Simulation summary

* indium gallium zinc oxide (InGaZnO4) in P2/m, #10, phosphorus atom occupying an oxygen lattice site (P_O), with its cations ordered, on the O site with 3 In + 1 Zn neighbours at a mean 2.12 Å, net spin 0 μB at charge +7 and 1 μB at charge +6, in a metastable form at charge +6: DFT-HSE06 (remark: it has rearranged away from the named sites; one charge is never the lowest (negative U); an unsure charge correction; such barriers missed their lab check, and real ones can be far lower) classical capture barrier from the configuration-coordinate curves (hole capture at charge +6) 0.07 eV
* aqueous cleavage of the Hf-O bond of Hf(OH)3-OAl(OH)2(H2O) (a cluster model of doped or mixed HfO2) by H2O2 (keeping its O-O bond), 3 further explicit waters, etchant at 1 mol/L, a path on which the metal first binds the new group: ωB97M-V/C-PCM//B3LYP-D4 (remark: this method missed its lab check; includes the metal's uptake of water; the metal may hold too few waters; forms with a further bridge, which can be much lower, were left out) Gibbs energy of the reactant complex relative to the separated reactants (25 °C) -109.2 kJ/mol, Gibbs energy of the first transition state relative to the separated reactants (Hf-O forms, 25 °C) -45.4 kJ/mol, Gibbs energy of the first intermediate relative to the separated reactants (with the bond whole and a new group other than water on the metal, 25 °C) -91.6 kJ/mol, Gibbs energy of the second transition state relative to the separated reactants (H transfer, 25 °C) -88.8 kJ/mol, Gibbs energy of the second intermediate relative to the separated reactants (with the bond whole and a new group other than water on the metal, 25 °C) -116.1 kJ/mol, Gibbs energy of the third transition state relative to the separated reactants (Hf-O forms and 3 H transfers, 25 °C) -72.7 kJ/mol
* bare W(110), HfCl4 adsorbed on a full inhibitor layer of butyltrihydroxysilane (bound by Si(nBu)(OH)3 → SiC4H11O3* + ½ H2; 5.4 per nm²), less one molecule per cell,, 1.48 nm² cell, gas at 10 Pa: transition-state theory on optB88-vdW//r2SCAN+rVV10 (remark: not checked against measurements; the reference layer relaxed to a lower form; with estimated vibrations) log10 of the equilibrium fractional coverage by the intact molecule, ignoring reactions (250 °C) -8.2
* Si–O bond scission in Si(OSiH3)2(CH3)-OSiH3, a molecular model of low-k organosilicate glass, via acidic hydrolysis with H3O⁺ in water, 3 further explicit waters, etchant at 1 mol/L, associative path: PBE0-D3(BJ)/SMD//B3LYP-D4 (remark: this method missed its lab check; probably too high, as the hydronium must stay beside the bond) Gibbs energy barrier at 25 °C (largest rise from the reactants or any minimum reached first) 96.9 kJ/mol, log10 of the Eyring rate per bond in s⁻¹ (25 °C, 1 mol/L of etchant) -4.2
* SiC in P6_3mc, #186, indium on the silicon sublattice at the Si core of a basal 30° Shockley partial, 4H polytype, Burgers vector 1/3⟨1-100⟩, line along ⟨11-20⟩, glide plane (0001), core structure: glide set, with its core atoms paired along the line, one defect per 12.3 Å of line: dielectric-dependent r2SCAN hybrid on r2SCAN geometries (remark: the same calculation in r2SCAN missed its lab check in Si) binding energy to the dislocation (positive if they attract, charge -1) 0.78 eV
* TS2 of the aqueous Si(OH)3-NHBH2 + H2O reaction (Si–N cleavage, cluster model of SiBN), 3 further explicit waters, in pure water, associative path; at this point: Si-N breaks and H transfer: B3LYP-D4/C-PCM Si-N distance (bond to the leaving group) 1.917 Å, magnitude of the imaginary frequency 956 cm-1
* H-precovered Si(001)-(2×1), reaction site excepted, with one Sn atom in the subsurface directly under the site, reaction SiHCl3(g) → SiHCl2* + Cl* (dissociative adsorption) at the two atoms of one dimer (bare Si and bare Si), 2.36 nm² cell: rev-vdW-DF2//r2SCAN+rVV10 (remark: not checked against measurements) adsorption energy before reaction (negative if bound) -0.39 eV, reaction energy (from the separated reactants to the product) -2.25 eV
* elementary step CH2C(O)CHC(C)O* + O* → CHC(O)CHC(C)O* + OH* on Rh(211): rev-vdW-DF2 C-H distance in the transition state (breaking bond) 1.48 Å, H-O distance in the transition state (forming bond) 1.18 Å, magnitude of the transition state's imaginary frequency (rigid slab) 1382 cm-1, net Bader charge on the adsorbate in the transition state -1.65 e, zero-point correction to the forward barrier -0.18 eV
* shorted MIM structure with nickel-terminated NiAl(001) plates and a (001)-oriented P4mm PbTiO3 insulator, 17 cation planes thick, ending in TiO2, CsCl-type NiAl strained to fit the film, abrupt single-domain model, at the interface that the polarization points away from: r2SCAN+rVV10 (remark: not checked against measurements) distance from the film's outermost cations to the electrode's first plane 2.17 Å, buckling of the electrode's first plane 0.00 Å, Bader charge of the nearer half of the electrode 2.44 e/nm², mean Bader charge of the film's outermost O -1.19 e, greatest height of the film's O beyond its outermost cations 0.28 Å
* bare Ru(0001) slab, 1,3-diisopropylimidazol-2-ylidene adsorbed, 1.01 nm² cell: RPBE//r2SCAN+rVV10 (remark: not checked against measurements; crowded by its periodic images) molecular adsorption energy (negative if bound) -0.07 eV
* Au adatom on freestanding monolayer 2H-MoS2 under 4% biaxial tensile strain: DFT-HSE06 (remark: such sites, shapes and spins missed their lab check) net spin moment (charge +1) 0.0 μB, distance from the Au atom to its nearest neighbour, S (charge +1) 2.25 Å, height of the Au atom above the sheet's outer atomic plane (charge +1) 2.18 Å, Bader charge of the Au atom (charge +1) 0.34 e, net spin moment (charge 0) 1 μB, distance from the Au atom to its nearest neighbour, S (charge 0) 2.37 Å
* reactant complex of the gas-phase reaction Hf(CH3O)3Cp + SiH3NHSiH3 → Hf(N(SiH3)2)(CH3O)3 + CpH, singlet; second reactant: a molecular model of an imide bridge; surface modeled: silicon nitride: ωB97X-D3(BJ) Hf-C distance (bond that the reaction breaks) 2.49 Å, Hf-C Mayer bond order (bond that the reaction breaks) 1.68, H-N distance (bond that the reaction breaks) 1.02 Å, H-N Mayer bond order (bond that the reaction breaks) 0.89, Hf-N distance (bond that the reaction forms) 2.34 Å, Hf-N Mayer bond order (bond that the reaction forms) 0.39
* adsorbed CH3N(CH)CHCH(O)N(CH3)CH3 on Co(0001): rev-vdW-DF2 (remark: this method missed its lab check) formation energy (against CH4(g), NH3(g), H2O(g) and H2(g)) 5.96 eV
* the aqueous cleavage of the Si-N bond of Si(NH2)2F-NHSiH3 (a cluster model of silicon nitride) by H3PO4, no further explicit waters, etchant at 1 mol/L, an alternative to the lowest path found, associative path: ωB97M-V/C-PCM//B3LYP-D4 (remark: this method missed its lab check; ωB97M-V's Si-N barriers are far below those from measured etch rates) Gibbs energy barrier at 25 °C (largest rise from the reactants or any minimum reached first) 56.8 kJ/mol
* gas-phase reaction SiHFClBr⁻ → SiHFBr + Cl⁻: ωB97M-V//ωB97X-D3(BJ) (remark: not checked against measurements) dissociation energy at 0 K 1.76 eV
* S at the Σ9 (221)[1-10] symmetric tilt grain boundary in fcc Ir, substituting for Ir, 4.51 solute atoms per nm²: PBEsol with spin–orbit coupling + Landauer transport (remark: the same calculation in r2SCAN missed its lab check on pure metals' clean boundaries; may not be converged) specific resistance added to the clean boundary's 0.162 fΩ m², specific resistance 0.833 fΩ m², mean electron reflection probability 61.0 %, Landauer conductance per area 0.7313 ×10¹⁵ S/m²
* amorphous In-Ga-Zn oxide (In:Ga:Zn = 5:1:6), O atom (bonded to 1 In and 3 Zn; 3.40 Å from the defect) at an O vacancy holding one H (charge -1; as H on metal; the missing O was bonded to 1 In, 1 Ga and 2 Zn; nearest metals Zn at 1.9 Å, Ga at 1.9 Å, In at 2.2 Å, Zn at 2.3 Å and Zn at 3.4 Å): DFT-r2SCAN (remark: such values missed their lab check; a learned potential made the glass; it may ionize in a larger cell; metals trap two of the electrons, and in HSE06 such forms are almost never as stable as charge +1) quadrupole coupling C_Q of ¹⁷O -5.09 MHz, field-gradient asymmetry η 0.42
* initially bare TiN(100), then modified (N replaced by O: 5.6 per nm²), recoil ejection of O from the surface, kick along the outward normal to the O atom, which has 5 O-Ti bonds to the surface and lies 0.16 Å below the highest atom, 0.71 nm² cell at 0 K, one trajectory after a recoil of 9.549 eV: r2SCAN molecular dynamics kinetic energy of the O along the normal (at 5.07 fs) 9.06 eV, kinetic energy of the O along the normal (at 10.37 fs) 7.82 eV, kinetic energy of the O along the normal (at 15.19 fs) 6.33 eV, kinetic energy of the O along the normal (at 21.84 fs) 4.36 eV, kinetic energy of the O along the normal (at 29.98 fs) 2.88 eV, kinetic energy of the O along the normal (at 38.12 fs) 2.11 eV
* amorphous Al2O3 with 7.2 OH groups/nm², F atom (bonded to Al of the surface) of reacted MoF6 (split into F5MoO (with O from the slab, with no bond to the surface) and F (on Al)), coverage 0.90 per nm²: PBEsol ΔSCF on r2SCAN+rVV10 geometries (remark: not checked against measurements; one small patch, and a learned potential made the glass; the surface is metastable, as it has a lower form; includes a rearrangement of the slab; other products may be lower) core-level F 1s binding-energy shift (relative to F bonded to Mo in gaseous MoF6) -3.47 eV
* gas-phase reaction SnCl4(OH2) → SnCl4 + H2O: ωB97M(2)//PBE0-D3(BJ) (remark: not checked against measurements) bond dissociation enthalpy at 298 K 25.3 kJ/mol
* nickel silicide (NiSi2) in Fm-3m, #225, unsupported (111) film with a thickness of 0.62 nm, made, 6 atomic layers, both faces Si-terminated and cut 0.78 Å above the next Ni layer, with 8 O atoms/nm² adsorbed in an ordered layer on the top face, 300 K, current along [1-21]: DFT-r2SCAN (remark: not checked against measurements) ballistic conductance per width 3.08 G₀/nm, ballistic conductance per cross-sectional area 0.383 ×10¹⁵ S/m², ratio to the bulk's ballistic conductance per area 0.671, ratio to the bulk's conductivity (at the same constant relaxation time) 0.516
* asymmetric [110] tilt grain boundary in fcc Cu with misorientation angle 78.6° and boundary planes (0 0 1)/(-7 7 2): DFT-PBEsol (remark: not checked against measurements; a lower structure may exist; may depend on the cell's size) grain boundary energy 0.71 J/m²
* the gas-phase reaction InH2(SiMe3) → InH + SiHMe3: PBE0-D3(BJ) (remark: not checked against measurements) reaction enthalpy at 298 K 20.9 kJ/mol, reaction entropy at 298 K and 1 bar 108 J/(mol K)
* baddeleyite (ZrO2), oxygen–hydrogen complex (O_i–H_i), charge 0, spin 1/2, about C1 symmetry, nucleus: Zr with 8 O at 2.06 to 2.31 Å, 2.2 Å from the atom with the most spin: DD-PBE0 on HSE06 geometries (remark: this charge is never the stable one; the isotropic part is numerically unsure by about 3 MHz; the isotropic part lacks core polarization) isotropic ⁹¹Zr hyperfine coupling a 14.3 MHz
* NO adsorbate on the Al/Sc-terminated Al3Sc(111) facet: RPBE//rev-vdW-DF2 (remark: the same calculation in rev-vdW-DF2 missed its lab check on binding energies) harmonic free energy of adsorption at 10 Pa (200 °C) -1.17 eV, harmonic free energy of adsorption at 10 Pa (300 °C) -0.91 eV, harmonic free energy of adsorption at 10 Pa (400 °C) -0.66 eV
* clean monoclinic HfO2(-111) slab, C atom (bonded to O and 2 C) of intact adsorbed acetylacetone (enol), coverage 0.76 per nm²: PBEsol ΔSCF on r2SCAN+rVV10 geometries (remark: not checked against measurements; at best metastable, as a reacted form is lower) core-level C 1s binding-energy shift (relative to C bonded to O and 2 C in gaseous Hacac, 1.31, 1.38 and 1.49 Å from its heavy neighbours) -1.05 eV
* bixbyite In2O3 in Ia-3, Pd on In's site, S6-symmetric In site, charge +1: DFT-HSE06 on-site force constant of Pd (softest direction) 31.6 eV/Å², on-site force constant of Pd (intermediate direction) 37.6 eV/Å², on-site force constant of Pd (stiffest direction) 37.6 eV/Å²
* gas-phase dissociative electron attachment e⁻ + NHiPr → (CH3)2CNH + H⁻, parent molecule: isopropylaminyl radical: ωB97M-V//ωB97X-D3(BJ) (remark: not checked against measurements) thermochemical threshold energy at 0 K 0.21 eV
* substrate-free Hf0.5Zr0.5O2 film with a thickness of 12 cation layers, cut parallel to the (101) plane of the polar Pca21 crystal, polar axis c, Hf and Zr in alternate planes, with 3 H2O taken up on each face and 1 × (H⁺ taken off on the positive face and H⁺ added on the negative face) per 37 Å² cell: r2SCAN+rVV10 (remark: not checked against measurements) spacing between cation layers 1 and 2 (counted from the polarization's positive face) 1.642 Å, spacing between cation layers 2 and 3 (counted from the polarization's positive face) 1.905 Å, spacing between cation layers 3 and 4 (counted from the polarization's positive face) 1.781 Å, spacing between cation layers 4 and 5 (counted from the polarization's positive face) 1.823 Å, spacing between cation layers 5 and 6 (counted from the polarization's positive face) 1.814 Å, spacing between cation layers 6 and 7 (counted from the polarization's positive face) 1.817 Å
* wurtzite Al0.75Sc0.25N with 8.33% B on the cation sublattice, (0001) film at +2% biaxial strain, one quasi-random Al32Sc12B4N48 cell, lowest unconstrained path found for polarization reversal in 48 formula units: r2SCAN+rVV10 (remark: not checked against measurements) switching barrier 55.0 meV per formula unit
* HI adsorbed at the Si-terminated (011) face of MnP-structured RhSi, with axes b < a < c: detailed balance with unit sticking on rev-vdW-DF2 (remark: this method missed its lab check on binding energies; some starts fell apart, so it may be short-lived) log10 of the desorption rate constant in s⁻¹ (200 °C) 10.2, log10 of the desorption rate constant in s⁻¹ (300 °C) 10.9, log10 of the desorption rate constant in s⁻¹ (400 °C) 11.4
* gas-phase ion-pair formation e⁻ + Ru(EtCp)(CO) → Ru(CO)⁺ + EtCp⁻ + e⁻: r2SCAN-D4//ωB97X-D3(BJ) (remark: not checked against measurements) thermochemical threshold energy at 0 K 9.74 eV